First-principles data

When ordered BeSnP1.5As0.5 (C2, no. 5) is calculated with r2SCAN meta-GGA, the minimum distance from As to its nearest neighbors is 2.277 Å and the maximum distance from As to its first-shell neighbors is 2.277 Å.
When NaYAs2O7 (C2) (+2% uniaxial strain along [100], other dimensions held) is calculated with r2SCAN meta-GGA (remark: doubtful: two programs disagree under PBEsol), the minimum distance from As to its nearest neighbors is 1.663 Å.
When Li6YLuAs4 (C2/m) is calculated with HSE06 hybrid DFT, the minimum distance from As to its nearest neighbors is 2.508 Å and the maximum distance from As to its first-shell neighbors is 2.986 Å.
When Bi2Mg4AsPO12 (Amm2, no. 38) (at 6 GPa) is calculated with r2SCAN meta-GGA (remark: doubtful: two programs disagree under PBEsol), the minimum distance from As to its nearest neighbors is 1.655 Å.
We ran r2SCAN meta-GGA on GaIn2AsPSb (Cm, no. 8) and found that its minimum distance from As to its nearest neighbors is 2.521 Å and its maximum distance from As to its first-shell neighbors is 2.651 Å.
When AlGa3N3As (Pm, no. 6) is calculated with r2SCAN meta-GGA, the minimum distance from As to its nearest neighbors is 2.280 Å and the maximum distance from As to its first-shell neighbors is 2.343 Å.
We ran HSE06 hybrid DFT on Rb3BAs2 (C2/c, no. 15) and found that its minimum distance from As to its nearest neighbors is 1.871 Å and its maximum distance from As to its first-shell neighbors is 1.871 Å.
We ran r2SCAN meta-GGA on GaAl5P5As (Cm) and found that its minimum distance from As to its nearest neighbors is 2.425 Å and its maximum distance from As to its first-shell neighbors is 2.439 Å.